When NbV4In (F-43m) is calculated with DFT (r2SCAN), the average Bader volume of Nb is 17.7 Å³, the average Bader volume of V is 13.6 Å³ and the average Bader volume of In is 20.1 Å³.
We ran DFT (r2SCAN) on Ag2Au9In (P4/mmm) and found that its Ag 4d PDOS per atom integrated over occupied states is 9.9, its barycentre of the filled part of the Ag 4d band referenced to the Fermi energy is -4.57 eV, its Au 5d PDOS per atom integrated over occupied states is 9.7, its barycentre of the filled part of the Au 5d band referenced to the Fermi energy is -4.49 eV, its In 5s PDOS per atom integrated over occupied states is 1.4 and its barycentre of the filled part of the In 5s band referenced to the Fermi energy is -6.23 eV.
When Fr5Pt3N3 (P-62m) is calculated with r2SCAN+rVV10, the Pt 5d contribution to N(EF) in states per eV per Pt atom is 0.25 and the N 2p contribution to N(EF) in states per eV per N atom is 0.33.
When BaInCr2O8 (P-3) is calculated with r2SCAN+U, the Ba 5d contribution to N(EF) in states per eV per Ba atom is 0.081, the In 5s contribution to N(EF) in states per eV per In atom is 0.045, the In 5p contribution to N(EF) in states per eV per In atom is 0.056, the Cr 3d contribution to N(EF) in states per eV per Cr atom is 1.25 and the O 2p contribution to N(EF) in states per eV per O atom is 0.26.